Calculated properties

| Formula | Space group | Theory | Remark | Direct absorption onset at α = 1 μm⁻¹ [eV] | Calculated absorption onset relative to the band gap [eV] | Direct absorption onset at α = 10 μm⁻¹ [eV] | Direct optical absorption coefficient α at λ = 589 nm [per μm] | η_max of an ideal 0.5 μm thick solar cell (direct transitions only) [%] |
|---|---|---|---|---|---|---|---|---|
| Pr2GaSbO7 | Imma | r²SCAN shifted to the HSE06 gap | 4f levels left out | 4.21 | 0.30 | 5.26 | 0.00 | 0.0 |